## Zr-Mo-Ru compound Zr2MoRu [P4/mmm]
DFT-r2SCAN results
V_zz at the Mo nucleus: 4.42 ×10²¹ V/m²
electric field gradient asymmetry η at the molybdenum nucleus: 0.00
absolute value of the nuclear quadrupole coupling constant of molybdenum: 2.35 MHz
highest ν_NQR(Mo): 0.706 MHz
V_zz at the Ru nucleus: -3.37 ×10²¹ V/m²
electric field gradient asymmetry η at the ruthenium nucleus: 0.00

## ScTi2ZnC [P4/mmm]
DFT-r2SCAN results
V_zz at the C nucleus: 0.59 ×10²¹ V/m²
electric field gradient asymmetry η at the carbon nucleus: 0.00

## TlCrBr2F [P4/mmm]
r2SCAN+U+rVV10 results
V_zz at the Tl nucleus: 0.51 ×10²¹ V/m²
electric field gradient asymmetry η at the thallium nucleus: 0.00
V_zz at the Cr nucleus: 4.62 ×10²¹ V/m²
electric field gradient asymmetry η at the chromium nucleus: 0.00
absolute value of the nuclear quadrupole coupling constant of chromium: 16.8 MHz
highest ν_NQR(Cr): 8.38 MHz

## La-Pd-Au compound LaPd5Au2 [I4/mmm]
DFT-r2SCAN results
V_zz at the La nucleus: 1.67 ×10²¹ V/m²
electric field gradient asymmetry η at the lanthanum nucleus: 0.00
absolute value of the nuclear quadrupole coupling constant of lanthanum: 8.33 MHz
highest ν_NQR(La): 1.78 MHz

## strontium niobium oxide (Sr6Nb7O21) [R-3]
DFT-r2SCAN results
V_zz at the Sr nucleus: -0.84 ×10²¹ V/m²
electric field gradient asymmetry η at the strontium nucleus: 0.68
absolute value of the nuclear quadrupole coupling constant of strontium: 6.23 MHz
highest ν_NQR(Sr): 0.999 MHz

## tin vanadium oxide (SnV2O7) [Pa-3]
DFT-r2SCAN results
V_zz at the Sn nucleus: -0.39 ×10²¹ V/m²
electric field gradient asymmetry η at the tin nucleus: 0.00
V_zz at the V nucleus: 2.64 ×10²¹ V/m²
electric field gradient asymmetry η at the vanadium nucleus: 0.00
absolute value of the nuclear quadrupole coupling constant of vanadium: 3.32 MHz
highest ν_NQR(V): 0.712 MHz

## niobium molybdenum aluminum carbide (Nb2Mo4Al3C3) [C2/c]
DFT-r2SCAN results
V_zz at the Nb nucleus: 3.76 ×10²¹ V/m²
electric field gradient asymmetry η at the niobium nucleus: 0.19
absolute value of the nuclear quadrupole coupling constant of niobium: 29.1 MHz
highest ν_NQR(Nb): 4.83 MHz

## cesium thallium bismuth chloride (CsTl2Bi2Cl9) [P-3m1]
r2SCAN+rVV10 results
V_zz at the Cs nucleus: 0.97 ×10²¹ V/m²
electric field gradient asymmetry η at the cesium nucleus: 0.00
absolute value of the nuclear quadrupole coupling constant of cesium: 0.081 MHz
highest ν_NQR(Cs): 0.017 MHz
V_zz at the Tl nucleus: -2.88 ×10²¹ V/m²
electric field gradient asymmetry η at the thallium nucleus: 0.00